Computed values

crystal, space group, system, method, remark, result, experimental value
UYB₈, Cmmm, -, r2SCAN, -, maximum local moment m_max 1.90 μB; μ_0M_s 0.00 T; abs((N_↑ − N_↓)/(N_↑ + N_↓)) at EF 0.00 %; energy advantage of parallel spin alignment over the best alternative arrangement -95 meV per magnetic atom, -
GdZnAl, P63/mmc, -, "r2SCAN, with independent particles", -, imaginary part of the film's refractive index at 365 nm 2.27; real part of the film's complex refractive index at 365 nm 2.59, -
HgNi₂Y₂, Immm, -, "r2SCAN, at 300 K with vibrations", -, phonon-corrected volume V at 300 K from the r2SCAN meta-GGA 19.78 Å^3/atom, -
pyrite-type MgSe₂, Pa-3, -, "derived from AMSET without the carriers' screening of phonons (r2SCAN's bands fitted to HSE06's, with spin-orbit coupling), and from the phonons' Boltzmann equation (r2SCAN+rVV10)", -, "ZT_max (n-type, T = 600 K, κph scaled from 300 K) 0.271", -
CoAsS, Pca21, -, r2SCAN, -, E_form -0.47 eV/atom, -
SnHfTe₄, Cmc2₁, -, "strained cells' levels (r2SCAN, without spin-orbit coupling)", -, hole deformation potential 1.1 eV, -
sigma-RhNb₂, -, -, r2SCAN, -, magnetic moment per atom 0.00 μB per atom, -
Y₄N₃, R-3m, -, r2SCAN, -, magnetic moment per atom 0.00 μB per atom, -
Ta₂O₅ (tantalum(V) oxide), C2, -, r2SCAN, -, high-frequency dielectric constant ε∞ (r2SCAN) 5.49, Ta2O5 (phase not stated): electronic permittivity 4.84 (from refractive index squared)
HfAgRbTe₃, P2₁/m, -, r2SCAN+rVV10, -, calculated density 6.57 g/cm^3; decomposition energy ΔEd (compound minus competing phases) -17 meV per atom; cohesive energy per atom 3.94 eV/atom, -
HgTeSe2, C2/m, -, "AMSET without the carriers' screening of phonons (r2SCAN's bands fitted to HSE06's, with spin-orbit coupling)", -, "relative contribution of polar optical phonons to electron scattering in the pure crystal at 300 K 94 %; thermoelectric power factor (PF) anisotropy ratio, best/worst axis, with electron doping optimised for the best axis (AMSET, T = 300 K) 3.2; n-type PF_max at 300 K (AMSET, best axis) 23.2 μW/(cm K²); electrical conductivity σ calculated with AMSET for 10¹⁹ cm⁻³ electron doping at 300 K 144 S/cm; μn from AMSET at 300 K and 10¹⁹ electrons/cm³ 90 cm² V⁻¹ s⁻¹", -
Ta₈Cr₃O₂₄, Pmm2, -, r2SCAN+U, -, V/N 11.6 Å^3/atom, -
(10-13)-oriented D019 Ir₃W surface, -, -, r2SCAN, -, E_vac − EF 4.92 eV, -
KHo2CuSe4, Cmcm, -, HSE06, 4f levels left out, theoretical band gap 1.72 eV, -
FeZrSbO6, P312, -, r2SCAN, -, calculated density 5.82 g/cm^3; decomposition energy ΔEd (compound minus competing phases) 54 meV per atom; cohesive energy per atom 5.57 eV/atom, -
RaHo2PdO5, P4/mbm, -, r2SCAN, -, calculated density 9.80 g/cm^3; decomposition energy ΔEd (compound minus competing phases) 11 meV per atom, -
ZrSrNaSbO₆, F-43m, -, r2SCAN+rVV10, -, E_form -2.74 eV/atom, -
M'-type dysprosium tantalate, -, -, HSE06, 4f levels left out, theoretical band gap 5.74 eV, -
SnAlCuS₄, Imma, -, r2SCAN, -, magnetic moment per atom 0.00 μB per atom, -
Hf₄LiTe₈, C2/m, -, r2SCAN, -, calculated density 7.36 g/cm^3; decomposition energy ΔEd (compound minus competing phases) -3 meV per atom; cohesive energy per atom 4.49 eV/atom; N(EF) 0.34 per eV per atom, -
MnPt (platinum manganese), P4/mmm, -, "Meep, on r2SCAN", -, contrast for dense lines and spaces on the mask 94.2 %; mask-induced best-focus difference between two pitches 8.6 nm, -
Hf(CN2)2, Pbcn, -, evGW0, -, theoretical band gap 4.93 eV, -
AlGaCu₂Te₄, I-4, -, r2SCAN+rVV10, -, "κph,a (300 K, r2SCAN BTE) 12.23 W/m·K; phonon thermal conductivity along b at 300 K from r²SCAN Boltzmann transport calculations 12.23 W/m·K; κL along c at 300 K (r2SCAN-BTE) 12.12 W/m·K; phonon MFP at 50% of cumulative κL at 300 K from the Boltzmann transport equation with r2SCAN 281.6 nm; lattice contribution to the thermal conductivity at 300 K (directional average, single isotope per element, r2SCAN + BTE) 12.45 W/m·K; Γ_4ph/Γ_total of heat-carrying phonons at 300 K (r2SCAN, BTE) 16.2 %", -
Na₄P₂S₆ (sodium hexathiohypodiphosphate), C2/m, -, HSE06, -, magnetic moment per atom 0.00 μB per atom, -
SnAl₄O₇, Pmn2₁, -, r2SCAN, -, calculated density 3.46 g/cm^3; decomposition energy ΔEd (compound minus competing phases) 110 meV per atom; cohesive energy per atom 6.01 eV/atom, -
W₂CuGdO₈, P-1, -, r2SCAN+U, the magnetic order is undecided, maximum local moment m_max 6.86 μB; μ_0M_s 0.54 T; energy advantage of parallel spin alignment over the best alternative arrangement 0.0 meV per magnetic atom, -
(20-23)-oriented ScYB₄ surface, P6/mmm, -, r2SCAN, -, E_vac − EF 3.34 eV, -
CoFe₃B₄, Pm, -, r2SCAN, -, bulk modulus B0 237 GPa, -
ordered Mg₀.₅Cd₀.₅Br₂, R-3m, -, HSE06, -, theoretical band gap 4.51 eV, -
Li2In2Sn, P-3m1, -, r2SCAN+rVV10, -, bulk modulus B0 38 GPa, -
GaNiBa₂, Amm2, -, r2SCAN+rVV10, -, modulus of elasticity in shear 5 GPa; Young's modulus E 15 GPa, -
Ag₂GeTeS₂, Imm2, "gap: HSE06, wavelength: 532, pitch: 239, height: 266", an index that was given by hand, with an index that was given by hand, zone efficiency of a planar lens at 532 nm 19.3 %; real part of the film's complex refractive index at 532 nm 3.00; imaginary part of the film's refractive index at 532 nm 0.38, -